According to GGA-PBEsol, Pt2Si [I4/mmm] (remark: without LO-TO splitting) has a highest optical phonon frequency at Γ of 341 1/cm.
At the HSE06+D3 level, Al2S2ClBr [No. 8] ((010)-plane biaxial strain: +2.4%, cell clamped out of plane) (remark: without LO-TO splitting) shows a highest optical phonon frequency at Γ of 575 1/cm.
At the vdW-DF3-opt1 level, Sc2Ru3Ni [No. 166] shows a DOS near EF (about ±0.2 eV) of 0.706 states/eV per atom.
According to r²SCAN+D3(BJ), BiPO4 [No. 63] has a low-frequency dielectric constant of 77.
At the r²SCAN level, RuIn2 [No. 70] (P = 3 GPa) shows a lattice parameter a of 5.170 Å, a b of 8.775 Å, a lattice parameter c of 9.466 Å, a mass density of 10.23 g/cc, a nearest-neighbor distance averaged over all atoms of 2.776 Å and an avg. NN distance at the In site (10 neighbors) of 2.896 Å.
At the r²SCAN level, AgCu2Al2 [Cm] shows a resistivity ρ at 300 K of 8 μΩ-cm.
According to GGA-PBEsol, ErPtSb [F-43m] has a ΔEf of -1.1 eV/atom.
At the r²SCAN level, CaHfPt2 [No. 123] shows a phonon-limited basal-plane resistivity at 300 K of 12.79 μΩ-cm, a phonon-limited resistivity along the c axis at 300 K of 18.55 μΩ-cm, an electron-phonon coupling strength λ of 0.352 and an electron MFP at 300 K of 9.116 nm.
According to GGA-PBEsol, stannite-type Ag2ZnSnS4 ((110) in-plane biaxial strain of +1%) has a lowest optical phonon frequency at Γ (imaginary shown as negative) of 46.51 1/cm.
At the PET-OMat-S (machine-learned potential) level, Hg2SSe [No. 122] shows a lowest optical phonon frequency at Γ (imaginary shown as negative) of 22.40 1/cm.
At the GGA-PBEsol level, Sr2CdO3 [No. 164] shows a Hill shear modulus of 45.34 GPa, an E_Hill of 119.1 GPa, an elastic constant C11 of 170.9 GPa, an elastic constant C12 of 84.32 GPa and an elastic constant C13 of 70.84 GPa.
According to GGA-PBEsol, Mo4Ag [No. 87] has a Hill shear modulus of 69.62 GPa, an E_Hill of 190.1 GPa, an elastic constant C11 of 327.3 GPa, an elastic constant C12 of 168.2 GPa, an elastic constant C13 of 195.2 GPa and an elastic constant C33 of 348.4 GPa.
According to r²SCAN, Sc5Ga3N8 [No. 99] has a lowest optical phonon frequency at Γ (imaginary shown as negative) of -83.46 1/cm.
At the r²SCAN level, Pb5S4Te [R-3m] (+2% biaxial strain in the (11-20) plane) shows a mean atomic volume of 29 Å³ per atom.
At the revPBE0 level, two-layer pseudowollastonite (CaSiO3) [C2/c] (+2% biaxial strain in the (001) plane, other dimensions held) shows a calculated band-gap energy of 7.3 eV.
At the GW (G₀W₀@HSE06) level, BS [No. 164] shows a calculated direct gap Eg,dir of 5.065 eV.